First-principles data

Task: estimate the r2SCAN+rVV10 result for a free-standing slab model of the anatase (I41/amd) TiO₂ (001) surface containing 6 cation layers (2×2 supercell, 8 H₂O adsorbed on each surface per 57 Å² cell) (remark: not checked against measurements).
Answer: surface stress along the 7.55 Å cell edge (tensile positive) 1.67 N/m, transverse surface stress (90° to the 7.55 Å cell axis, tensile > 0) -0.51 N/m and absolute off-diagonal component of the surface stress tensor, with one axis along the 7.55 Å cell edge 0.00 N/m